1. BiZnO₂I (space group P2₁/m): r²SCAN + spin-orbit coupling valence-band spin splitting 0.00 meV, valence-band spin-splitting coefficient α 0.00 eV Å, conduction-electron spin splitting 0.00 meV, spin-splitting strength α in the conduction band 0.00 eV Å
2. C₁₄H₈N₄S₆ (space group P1̄): r²SCAN + spin-orbit coupling valence-band spin splitting 0.00 meV, valence-band spin-splitting coefficient α 0.00 eV Å, conduction-electron spin splitting 0.00 meV, spin-splitting strength α in the conduction band 0.00 eV Å